{"compound": "solution-phase oxidation of the Si-Si linkage of SiF3-Si(SiH3)2GeH3 (a molecular cluster representing SiGe) by HO2⁻ in water", "system": "3 further explicit waters, etchant at 1 mol/L, multistep oxidation", "method": "PBE0-D3(BJ)/SMD//B3LYP-D4", "remark": "this method missed its lab check", "Gibbs energy barrier at 25 °C (largest rise from the reactants or any minimum reached first) [kJ/mol]": 30.5, "log10 of the Eyring rate per bond in s⁻¹ (25 °C, 1 mol/L of etchant)": 7.5}
{"compound": "ferroelectric orthorhombic HfO2", "system": "hydrogen interstitial complexed with titanium substituting for hafnium, in its lowest form at each charge", "method": "HSE06 hybrid DFT", "remark": "not checked against measurements", "transition level above valence band (+1/0) [eV]": 3.37, "pressure coefficient of the transition level's height above the valence band (+1/0) [meV/GPa]": 18, "pressure coefficient of the transition level's depth below the conduction band (+1/0) [meV/GPa]": -9}